First-principles data

* hexagonal La2O3 (P-3m1), Cu_La, total magnetic moment 0 μB for q = 0 and 1 μB for q = -1: DFT-HSE06 (remark: it has rearranged away from the named sites; the host also self-traps holes; such barriers missed their lab check, and real ones can be far lower) classical capture barrier from the configuration-coordinate curves (hole capture at charge -1) 0.02 eV, Marcus capture barrier (hole capture at charge -1) 0.01 eV
* interstitial O in non-crystalline Ga2O3: DFT-HSE06 (remark: a learned potential made the glass; not checked against measurements, and a related check on crystals missed) standard deviation over sites of the transition level (0/-2) 0.17 eV, standard deviation over sites of the transition level above valence band (0/-2) 0.21 eV
* interstitial Si near the interface of HfO2/SiO2 on Si(001), 0.4 Å into the amorphous SiO2 from interface 2, the first interface of SiO2 with HfO2, bonded to 3 O + 1 Si at charge +2, bonded to 3 O + 1 Si at charge 0: HISS (remark: one site in one model; shallow levels aren't counted; includes a wider rearrangement of the stack) stable charge across the gap of Si 2 e
* theta-Al2O3, nearest-neighbor F_O–Mg_Al pair, charge -1, spin 1/2, on the O site with 3 Al at a mean 1.83 Å and the Al site with 6 O at a mean 1.93 Å, about C1 symmetry, nucleus: Al with 6 O at 1.78 to 2.04 Å, 3.23 Å from the atom with the most spin: DFT-HSE06 (remark: this charge is never the stable one; the isotropic part lacks core polarization) principal ²⁷Al hyperfine value (smallest in size) 72.8 MHz, principal ²⁷Al hyperfine value (middle in size) 72.8 MHz, principal ²⁷Al hyperfine value (largest in size) 80.9 MHz
* single Ge atom adsorbed on Rh(110): transition-state theory on RPBE with PBEsol's prefactor (remark: the same calculation in r2SCAN+rVV10 missed its lab check on barriers; the prefactor is assumed, and may be tenfold off) rate per path of exchange with a surface atom (25 °C) 0.46 s⁻¹, rate per path of exchange with a surface atom (100 °C) 160 s⁻¹, rate per path of exchange with a surface atom (250 °C) 120000 s⁻¹, rate per path of exchange with a surface atom (400 °C) 4.8e+06 s⁻¹
* fluorinated bixbyite-type Y2O3(111) with a bridging F density of 3.1 nm⁻², recoil ejection of O from the surface, O atom 1.78 Å below the topmost atom, with 4 O-Y bonds to the surface, 12.23 eV recoil along the outward surface normal, 1.94 nm² cell, 0 K, single trajectory: r²SCAN molecular dynamics magnetic moment within the O's atomic spheres (at 4.48 fs) 0.00 μB, magnetic moment within the O's atomic spheres (at 9.16 fs) 0.00 μB, magnetic moment within the O's atomic spheres (at 13.35 fs) 0.00 μB, magnetic moment within the O's atomic spheres (at 19 fs) 0.37 μB, magnetic moment within the O's atomic spheres (at 25.59 fs) 0.67 μB, magnetic moment within the O's atomic spheres (at 31.81 fs) 0.75 μB
* wurtzite GaN (P63mc), nearest-neighbor Fe_Ga–Sc_Ga pair, charge +1, spin 2, about C1 symmetry, nucleus: Fe with 4 N at 1.87 to 1.94 Å, part of the defect and with the most spin: r²SCAN on HSE06 geometries (remark: transition-metal guests' couplings missed their lab check; the orbital term is left out, and may be large) isotropic ⁵⁷Fe hyperfine coupling a -10.4 MHz, axial ⁵⁷Fe hyperfine coupling b (A∥ = a + 2b) 2.32 MHz
* amorphous HfO2 with 6.7 OH per nm², then modified (added HCl: 3.3 per nm²), recoil ejection of HfCl(OH2) from the surface, kick along the outward normal to the group fragment of 1 Hf, 1 Cl, 1 O and 2 H as a whole, which has 5 Hf-O bonds to the surface and whose Hf lies 2.37 Å below the highest atom, 1.19 nm² cell at 0 K: RPBE on r²SCAN geometries (remark: not checked against measurements; a learned potential made the glass) frozen-atom removal energy (to take neutral fragment of 1 Hf, 1 Cl, 1 O and 2 H far away with every atom frozen) 17.50 eV
* chlorine-passivated Si0.5Ge0.5(100)-2×1 surface (one Cl on each dimer atom), Cl atom (in CH3AlCl; bonded to Al) of reacted AlMe2Cl (split into CH3AlCl2 (with Cl from the slab, on Cl) and CH3 (on Si)), adsorbate coverage of 0.82 per nm²: HSE06 ΔSCF on r²SCAN+rVV10 geometries (remark: its lab check passed, but had no case like this; one random arrangement of the alloy; other products may be lower) core-level Cl 2p3/2 binding energy (from the vacuum level of the adsorbate-free surface, calibrated to one measured line) 204.22 eV
* Si dangling bond with three C neighbors and an added S atom near the polar 4H-SiC/SiO2 interface, 0.8 Å inside 4H-SiC from interface 1, SiO2/4H-SiC on the (0001) Si face: DFT-r2SCAN (remark: one site in one model; the site was built around H, so may be tight; a lower structure may be missing; the passivant also bonds to other atoms; not checked against measurements) binding energy (positive if bound) relative to a free S atom (charge -1 before and after) 4.43 eV, binding energy (positive if bound) relative to a free S atom (Fermi level at mid-gap of 4H-SiC) 3.07 eV, binding energy (positive if bound) relative to a free S atom (Fermi level at the CBM of 4H-SiC) 4.37 eV
* Mo (Im-3m), Re randomly substituted for Mo, concentration of 25.0 per 100 host sites: DFT-PBEsol typical distance from Re to the nearest Re 2.70 Å, typical distance from Re to the nearest Mo 2.68 Å, typical distance from Mo to the nearest Mo 2.68 Å
* O3 adsorbed on Ru(10-15) precovered with 1.8 PhEt per nm², 1.69 nm² cell, PhEt: ethylbenzene: optB88-vdW//rev-vdW-DF2 (remark: the same calculation in rev-vdW-DF2 missed its lab check on clean surfaces; includes a transfer of charge that depends on the cell, and is probably overstated; an adsorbed state may be short-lived; only a state on top of the layer, and a chemisorbed one may have been missed; it may split as it lands) adsorption energy (negative if bound) -1.24 eV
* monoclinic ZrO2 (P21/c), Al on Zr's site next to interstitial H, charge -1, spin 1/2, about C1 symmetry, nucleus: Al with 6 O at 1.88 to 2.10 Å, part of the defect, 4.25 Å from the atom with the most spin: DFT-HSE06 (remark: this charge is never the stable one; the isotropic part lacks core polarization) isotropic ²⁷Al hyperfine coupling a 0.32 MHz, axial ²⁷Al hyperfine coupling b (A∥ = a + 2b) 0.13 MHz
* single Sb atom adsorbed on Al(110): transition-state theory on r²SCAN+rVV10 (remark: this method missed its lab check on barriers; the prefactor is assumed, and may be tenfold off) rate per path of exchange with a surface atom (25 °C) 0.091 s⁻¹, rate per path of exchange with a surface atom (100 °C) 38 s⁻¹, rate per path of exchange with a surface atom (250 °C) 37000 s⁻¹, rate per path of exchange with a surface atom (400 °C) 1.7e+06 s⁻¹
* O diffusion along the coincidence interface of Ir(111) with bcc Ta(110), commensurate 6:5 supercell, rotated 19.5°, with Ta strained 0.8%/-1.3%: DFT-PBEsol (remark: the same calculation in r2SCAN missed its lab check; an idealized interface; metastable, as the host can rebuild around the defect; the defect probably lies lower away from the interface) segregation energy from its most stable site in bulk Ir (negative if bound) -3.18 eV
* β-Si3N4 (P63/m), Rh_i, charge 0, spin 1/2, about C1 symmetry, nucleus: Si with 4 N at 1.74 to 1.76 Å, 2.52 Å from the atom with the most spin: DFT-HSE06 net spin on the atom (in its Voronoi cell) -0.007 electrons, net s spin on the atom (in its PAW sphere) -0.001 electrons, net p spin on the atom (in its PAW sphere) -0.002 electrons, net d spin on the atom (in its PAW sphere) -0.001 electrons
* reaction Ni(cyclo[C(CHCH3)CHCHCHCH])(EtCp)* → Ni(EtCp)* + cyclo[C(CHCH3)CHCHCHCH]* on Ni(111): harmonic transition-state theory on rev-vdW-DF2 (remark: this method missed its lab check on barriers; an adsorbate's ring lies on the surface, and has nearly left its metal) log10 of the forward rate constant in s⁻¹ (200 °C) 8.8, log10 of the forward rate constant in s⁻¹ (300 °C) 9.6, log10 of the forward rate constant in s⁻¹ (400 °C) 10.2
* MoP (P-6m2), Ta_i: DFT-r2SCAN (remark: not checked against measurements; it pushes an atom of Mo off its site) solution energy (against bulk Ta) 6.94 eV
* Ag (Fm-3m), Cu_Ag: RPBE on r²SCAN geometries (remark: not checked against measurements) solution energy (against bulk Cu) 0.35 eV
* CdSe (P63mc), wurtzite, uniaxial tension along [0001], all other stress components relaxed: DFT-PBEsol (remark: not checked against measurements) engineering tensile strain at the peak stress 16.8 %
* reaction SiH3CH3* → CH3* + SiH3* on Co/Si-terminated CoSi(100) precovered with 3.4 CH2CHCH2 per nm², surface cell area 1.17 nm²: RPBE//rev-vdW-DF2 (remark: not checked against measurements; the layer rearranges into a higher form than its reference, and a lower one may exist) reaction energy (each species adsorbed separately) 0.53 eV
* c-BAs, nearest-neighbor C_As–Va_B pair, charge -1, C3v symmetry, local vibrational mode: the 2nd highest of 5, mostly of atoms other than the defect's C, 2-fold degenerate, in a phonon gap: RPBE at r²SCAN's lattice (remark: its lab check passed, but had no case like this; the ground state's spin is unsure; another spin is lower in r2SCAN) harmonic wavenumber (64-site cell, one k-point) 552 cm-1
* Ag_i in a-SiBCN:H (8% H), +1 charge state, average over supercells: DFT-r2SCAN (remark: the glass is a bond-switching model) Bader charge of Ag (at the transition state of migration) 0.59 e, net spin moment (at the transition state of migration) 0.0 μB, distance from Ag to its nearest atom (at the transition state of migration) 2.26 Å, strain energy of the glass (at the transition state of migration) 0.48 eV
* SiH3CH3* on CO-precovered Ni-terminated δ-Ni2Si(100) (cell axes ordered b < a < c, 5.7 CO per nm²), surface cell area 1.05 nm²: r²SCAN+rVV10//rev-vdW-DF2 (remark: the same calculation in rev-vdW-DF2 missed its lab check on clean surfaces; the layer rearranges into a higher form than its reference, and a lower one may exist) adsorption energy (negative if bound) -1.63 eV
* vapor-phase conversion of RhCl(CO) into RhHClF(CO) via HF oxidative addition: CCSD(T)//ωB97X-D3(BJ) (remark: the same calculation in ωB97M-V missed its lab check on activation energies; its basis overbinds saddles with such heavy atoms, so the barrier is probably too low) activation enthalpy at 298 K (from separated reactants, triplet path) 147.0 kJ/mol
* OH adsorbed on Si-terminated HfSi(210) (axes b < c < a): optB88-vdW//rev-vdW-DF2 (remark: the same calculation in rev-vdW-DF2 missed its lab check) formation energy (against H2O(g) and H2(g)) -1.37 eV
* gaseous Al(iPr)2, name: diisopropylaluminium: binary-encounter-Bethe (BEB) theory on G0W0 levels//ωB97X-D3(BJ) (remark: this method missed its lab check) peak total electron-impact ionization cross section 22.3 Å²
* N on O's site near the interface of Al2O3 on Al0.25Ga0.75N(0001), 1.0 Å into the amorphous Al2O3 from interface 1, the Ga face, (0001), of Al0.25Ga0.75N against Al2O3, at a site bonded to 2 Al + 1 Ga, Fermi level at the VBM of Al0.25Ga0.75N, against N2 molecules and O2 molecules: DFT-r2SCAN (remark: one site in one model; not converged with the cell's size; not checked against measurements) formation energy (charge +1) 4.58 eV
* SiO2 on Si0.5Ge0.5(001) pseudomorphic to Si, Si dangling bond (backed by two Si and one Ge, a model of the Pb1 centre) near the interface, 1.0 Å into the Si0.5Ge0.5 from interface 1, total charge 0, reaction: Si• + HF → Si-F + H: DFT-r2SCAN (remark: one path at one site in one model; a route with other bond changes is lower; the released atom ends up bonded, not free; only H's modes are counted; not checked against measurements) zero-point correction to the forward barrier (with hydrogen) -0.201 eV, zero-point correction to the forward barrier (with deuterium) -0.142 eV, zero-point correction to the reverse barrier (with hydrogen) -0.128 eV, zero-point correction to the reverse barrier (with deuterium) -0.090 eV, zero-point correction to the reaction energy (with hydrogen) -0.073 eV, zero-point correction to the reaction energy (with deuterium) -0.052 eV
* WSi2 (I4/mmm), freestanding 2.95 nm (110) film, 13-atomic-layer-thick film: RPBE on rescaled r²SCAN geometries (remark: this method missed its lab check on elements' work functions) work function 4.16 eV
* amorphous mixed oxide of indium, gallium and zinc in the atomic proportions 1:4:1, O atom (neighbours Ga at 1.88 Å (which has 4 O), Ga at 1.92 Å (4 O), Ga at 1.95 Å (5 O); 2.45 Å from the defect) at an O vacancy holding one H (charge -1; as H on metal; the missing O was bonded to 2 Ga and 1 Zn; nearest metals Ga at 1.3 Å, Ga at 1.7 Å, Zn at 2.1 Å, Ga at 3.0 Å and Ga at 3.5 Å): HSE06 on r²SCAN geometries (remark: such values missed their lab check; a learned potential made the glass; metals trap two of the electrons, and in HSE06 such forms are almost never as stable as charge +1) quadrupole coupling C_Q of ¹⁷O 6.11 MHz, field-gradient asymmetry η 0.36
* Ta_Ti-doped TiO2 anatase (I41/amd) at 1.56% Ti-site occupancy (4.6×10^20 cm^-3), ordered neutral dopants, r2SCAN lattice parameters of the pristine host, site symmetry -42m: DFT-r2SCAN (remark: not checked against measurements) mean nearest-neighbor distance of Ta 1.971 Å, shortest nearest-neighbor distance of Ta 1.950 Å, longest nearest-neighbor distance of Ta 2.012 Å, displacement of Ta from the lattice site 0.00 Å, mean nearest-neighbor distance of the replaced atom in the undoped host 1.951 Å